GeSi₂C₂Sn (P3m1, trigonal), neutral V_Ge center (site 1 of 2), 48-atom cell by DFT (r2SCAN) → mean radial displacement of the defect's first coordination shell (positive outward) -0.432 Å, largest displacement of a host atom 0.462 Å
Sc2InGaO6 (R3), neutral Sc vacancy (site 1 of 2), 40-atom cell by DFT-PBEsol → mean radial displacement of the defect's first coordination shell (positive outward) 0.229 Å, largest displacement of a host atom 0.364 Å
Ti₅Ga₄ (P6₃/mcm, hexagonal), neutral V_Ti center (14-fold site), 36-atom cell by DFT (r2SCAN) → mean radial displacement of the defect's first coordination shell (positive outward) -0.012 Å, largest displacement of a host atom 0.100 Å
ZnS (I4̄m2, tetragonal), neutral V_Zn center, under -1% of biaxial strain in the (001) plane, 32-atom cell by DFT-PBEsol → mean radial displacement of the defect's first coordination shell (positive outward) -0.103 Å, largest displacement of a host atom 0.105 Å
BeTiB (P6̄m2, hexagonal), neutral V_Be center, 24-atom cell by DFT-PBE → mean radial displacement of the defect's first coordination shell (positive outward) 0.051 Å, largest displacement of a host atom 0.051 Å
ordered NbS₁.₅Se₀.₅ (P3m1, trigonal), neutral V_S center (site 1 of 3), 24-atom cell by PBE+D3(BJ) → mean radial displacement of the defect's first coordination shell (positive outward) 0.152 Å, largest displacement of a host atom 0.414 Å
orthorhombic FeS₂, neutral S_Fe center, under +2% of biaxial strain in the (001) plane, 24-atom cell by DFT-PBE → mean radial displacement of the defect's first coordination shell (positive outward) 0.157 Å, largest displacement of a host atom 0.163 Å
BiCu (P6₃/mmc, hexagonal), neutral V_Bi center, 32-atom cell by DFT (r2SCAN) → mean radial displacement of the defect's first coordination shell (positive outward) 0.053 Å, largest displacement of a host atom 0.112 Å
orthorhombic PdSe₂ (Pbca, orthorhombic), neutral V_Se center, 24-atom cell by rVV10 → mean radial displacement of the defect's first coordination shell (positive outward) -0.020 Å, largest displacement of a host atom 0.218 Å
reidite (ZrSiO₄), neutral Zr_Si center, 24-atom cell by DFT-PBE → mean radial displacement of the defect's first coordination shell (positive outward) 0.268 Å, largest displacement of a host atom 0.273 Å
Sb₄SSe₃Te₂ (P1, triclinic), neutral V_Se center (site 3 of 3), 30-atom cell by rev-vdW-DF2 → mean radial displacement of the defect's first coordination shell (positive outward) -0.144 Å, largest displacement of a host atom 0.480 Å
InAl₅As₆ (P3̄m1, trigonal), neutral V_As center (site 3 of 3), 36-atom cell by DFT-PBE → mean radial displacement of the defect's first coordination shell (positive outward) 0.202 Å, largest displacement of a host atom 0.207 Å